First-principles data

## Cu6In3ScGa2O12 (P-31m)
GGA-PBE results
remark: doubtful: it includes the strain energy of another functional's geometry
mixing enthalpy with respect to P-3m1 Cu<sub>2</sub>InGaO<sub>4</sub> and P-3m1 Cu<sub>2</sub>InScO<sub>4</sub>: 7.609 meV/atom